Computed values

With DFT-LDA, we obtain for a (101) slab of Zn2GeS4 [I-42m] (9.3 Å film) a surface energy of 0.50 J/m².
With DFT (PBE), we obtain for the (100) surface of TiVGeSi3 [C2] (6.2 Å film) (remark: doubtful: it includes the strain energy of another functional's geometry) a surface energy of 1.80 J/m².
Calculations on a (100) slab of ordered In0.8Al0.2As [I-4m2] (8.5 Å film) with DFT (PBEsol) yield a surface energy of 0.58 J/m².
Calculations on a (010) slab of ordered Mg0.75Zn0.25O [C2/m] (4.5 Å film) with DFT (PBE) (remark: doubtful: it includes the strain energy of another functional's geometry) yield a surface energy of 2.09 J/m².
Calculations on a (10-10) slab of W2Mo [P-3m1] (3.9 Å film) with SevenNet-0 (machine-learned potential) yield a surface energy of 4.64 J/m².
Calculations on a (11-20) slab of WC-type molybdenum phosphide (4.8 Å film) with PET-OMat-S (machine-learned potential) yield a surface energy of 2.16 J/m².
With WC, we obtain for a (10-10) slab of layered hexagonal aluminum nitride [P63/mmc] (5.7 Å film) (remark: doubtful: it includes the strain energy of another functional's geometry) a surface energy of 1.99 J/m².
Calculations on a (001) slab of Ni3Zn2Sn2 [C2/m] (9.4 Å film) with DFT (PBEsol) yield a surface energy of 1.32 J/m².
With SCAN, we obtain for a (010) slab of copper germanium selenide [Cc] (5.9 Å film) (remark: doubtful: it includes the strain energy of another functional's geometry) a surface energy of 0.36 J/m².
With r2SCAN meta-GGA, we obtain for the (100) surface of BaCdSbF [P4/nmm] (6.8 Å film) a surface energy of 0.59 J/m².
Calculations on a (110) slab of Ta2RuCo [P4/mmm] (6.4 Å film) with PET-OMat-S (machine-learned potential) (remark: not the ground state) yield a surface energy of 2.09 J/m².
Calculations on a (11-20) slab of LiFeN [P63mc] (5.9 Å film) with PET-OMat-S (machine-learned potential) yield a surface energy of 1.35 J/m².